{"compound": "yttrium scandate (YScO3)", "space_group": "P63/mmc", "method": "DFT (PBEsol)", "remark": "without LO-TO splitting", "highest zone-center phonon [cm-1]": 683}
{"compound": "ZrFeRhGa", "space_group": "F-43m", "system": "+1.5% (001) biaxial strain", "method": "MACE-MPA-0 (machine-learned potential)", "remark": "without LO-TO splitting", "highest zone-center phonon [cm-1]": 198}
{"compound": "AgRhSe2", "space_group": "R-3m", "method": "PET-OMAD-S (machine-learned potential)", "remark": "without LO-TO splitting", "highest zone-center phonon [cm-1]": 218}
{"compound": "Ba2Cu2In", "space_group": "Immm", "method": "DFT (PBEsol)", "remark": "without LO-TO splitting", "highest zone-center phonon [cm-1]": 118}
{"compound": "Ag3PdNi", "space_group": "P2/m", "system": "P = 4 GPa", "method": "DFT (PBEsol)", "remark": "without LO-TO splitting", "highest zone-center phonon [cm-1]": 252}
{"compound": "high-cristobalite aluminium phosphate", "method": "DFT (PBEsol)", "remark": "without LO-TO splitting", "highest zone-center phonon [cm-1]": 1172}
{"compound": "MgRhF6", "space_group": "R-3", "method": "DFT (PBEsol)", "remark": "without LO-TO splitting", "highest zone-center phonon [cm-1]": 623}
{"compound": "Co3Ag2Cu", "space_group": "C2/m", "system": "at the lattice parameters of Co3Ag2Al", "method": "DFT (PBEsol)", "remark": "without LO-TO splitting", "highest zone-center phonon [cm-1]": 249}
{"compound": "MgScPdIn", "space_group": "F-43m", "method": "DFT (PBEsol)", "remark": "without LO-TO splitting", "highest zone-center phonon [cm-1]": 242}
{"compound": "Na2CdSTe", "space_group": "P3m1", "method": "rVV10", "remark": "without LO-TO splitting", "highest zone-center phonon [cm-1]": 240}
{"compound": "SnWO5", "space_group": "Amm2", "system": "at the lattice parameters of IrWO5", "method": "MACE-MPA-0 (machine-learned potential)", "remark": "without LO-TO splitting", "highest zone-center phonon [cm-1]": 1000}
{"compound": "SnWS3Se", "space_group": "P3m1", "method": "rVV10", "remark": "without LO-TO splitting", "highest zone-center phonon [cm-1]": 337}
{"compound": "Zn6PbS6Se", "space_group": "R3m", "method": "PET-OMat-S (machine-learned potential)", "remark": "without LO-TO splitting", "highest zone-center phonon [cm-1]": 325}
{"compound": "Sc2TiAuC", "space_group": "P4/mmm", "system": "P = 4 GPa", "method": "DFT (PBEsol)", "remark": "without LO-TO splitting", "highest zone-center phonon [cm-1]": 566}
{"compound": "zinc-blende magnesium telluride", "system": "-0.8% (001) biaxial strain", "observed": "unstrained MgTe (phase not stated): zone-centre TO phonon = 235 cm⁻¹ (300 K, Raman spectroscopy)", "method": "r2SCAN meta-GGA", "remark": "without LO-TO splitting", "highest zone-center phonon [cm-1]": 243}
{"compound": "AuAlI4", "space_group": "I-4", "method": "DFT (PBEsol)", "remark": "without LO-TO splitting", "highest zone-center phonon [cm-1]": 322}
{"compound": "Li2AgAsS4", "space_group": "I-42m", "method": "DFT (PBEsol)", "remark": "without LO-TO splitting", "highest zone-center phonon [cm-1]": 403}
{"compound": "AlGaS2", "space_group": "Cm", "method": "HSE06+D3(BJ)", "remark": "without LO-TO splitting", "highest zone-center phonon [cm-1]": 491}
{"compound": "L12 VCo3", "method": "DFT (PBEsol)", "remark": "without LO-TO splitting", "highest zone-center phonon [cm-1]": 282}
{"compound": "CaAuLi", "space_group": "Imm2", "method": "r2SCAN meta-GGA", "remark": "without LO-TO splitting", "highest zone-center phonon [cm-1]": 367}
{"compound": "tantalum tetrafluoride (TaF4)", "space_group": "I4/mmm", "system": "-1% (001) biaxial strain", "method": "rVV10", "remark": "without LO-TO splitting", "highest zone-center phonon [cm-1]": 578}
{"compound": "MoNi2", "space_group": "P6/mmm", "method": "EAM (force field)", "remark": "without LO-TO splitting", "highest zone-center phonon [cm-1]": 259}
{"compound": "NaRb4NBr2", "space_group": "R-3m", "method": "MACE-MPA-0 (machine-learned potential)", "remark": "doubtful: it relaxed to a cell whose proportions differ from the given one's by over 8%; without LO-TO splitting", "highest zone-center phonon [cm-1]": 271}
{"compound": "TaNbCuAl3", "space_group": "R3m", "system": "+1% uniaxial deformation along [1-100]", "method": "DFT (PBEsol)", "remark": "without LO-TO splitting", "highest zone-center phonon [cm-1]": 537}